Simulation summary

According to HSE06 on r2SCAN geometries, a Zn atom (bonded to 3 O at 1.85 to 2.01 Å) in amorphous InGaZnO4 (cooled at 270 K/ps) (defect-free, quenched sample 1) (remark: such values missed their lab check; a learned potential made the glass) has a C_Q (e²qQ/h) of ⁶⁷Zn of 50.7 MHz.